When ordered HfSe1.5S0.5 (P-3m1) (evaluated at temperature T = 300 K) is calculated with r2SCAN+rVV10, the median free path (heat carriers) is 99 nm, the median speed (heat carriers) is 2.6 km/s and the median lifetime (heat carriers) is 35 ps.